Simulation summary

hybrid DFT (HSE06) predicts that H_i near the a-La2O3/a-SiO2 interface (on the a-La2O3 side, 1.8 Å from interface 2, bonds: 1 O at charge +1, 3 La at charge -1) (remark: one site in one model; a metastable level; the H stays a proton, with its electrons on the stack's own atoms; not converged with the cell's size; this method missed its lab check) has a transition level above valence band of amorphous La2O3 (0/-1) of 1.81 eV, a transition level below conduction band of amorphous La2O3 (0/-1) of 2.91 eV, a transition level above valence band of amorphous SiO2 (0/-1) of 3.95 eV and a transition level below conduction band of amorphous SiO2 (0/-1) of 3.53 eV.

HISS predicts that near-interfacial V_O in an amorphous La2O3/HfO2 bilayer, both layers amorphous (d = 0.4 Å from interface 2 into a-HfO2, first shell 3 Hf / 1 La) (remark: one site in one model; a metastable level in HSE06; not converged with the cell's size; a lower structure may be missing; the same calculation in HSE06 missed its lab check) has a transition level above valence band of amorphous La2O3 (+2/+1) of 4.32 eV.